Computed values

We ran r2SCAN on Cu2 Ga2 S2 Se3 Zn1 in Cm, monoclinic and found that its mean electron effective mass is 0.12 electron masses.

We ran r2SCAN on Li substituting for Cu (next to 3 Ag and 9 Cu) in Co2AgCu in P3m1 (11.1% Li) and found that its density of states within about 0.4 eV of the Fermi level is 0.631 states/eV per atom, its spin polarisation near the Fermi level is -57.85 %, its net spin moment of the cell is 33.06 μB and its largest spin moment on one atom is 2.029 μB.